| formula | space group | system | theory | V/N [Å3/atom] |
|---|---|---|---|---|
| orthorhombic Sn₂FeMn₅ | Amm2 | - | SevenNet-0 (machine-learned potential) | 14 |
| rhombohedral ordered Ge₂.₅Si₀.₅C | R3m | +1% biaxial strain in the (0001) plane | GFN1-xTB (tight binding) | 18 |